According to HSE06 (partly with r2SCAN force constants) + T-matrix and Boltzmann transport, the Co_C defect in 4H-carborundum (4H polytype, C k site, charge state -1, off-site Co resembling an interstitial-vacancy pair, free-carrier scattering neglected, defect concentration 1×10²⁰ cm⁻³, directionally averaged) (remark: the same calculation in r2SCAN missed its lab check on dopants that give free carriers; the defect's scattering is probably a little low; from a small supercell, whose images affect the defect strongly) has a phonon thermal conductivity at 200 K of 247 W/(m K), a phonon thermal conductivity at 400 K of 116 W/(m K) and a phonon thermal conductivity at 600 K of 81.9 W/(m K).